r²SCAN predicts that Co at the Σ3 (112) symmetric tilt boundary with a [1-10] tilt axis in fcc copper (solute concentration per unit boundary area: 1.6 nm⁻²) (remark: this method missed its lab check; the solute's site lies off the boundary plane) has a segregation energy at the most stable site, relative to the most stable site in bulk Cu (negative = bound) of 0.01 eV.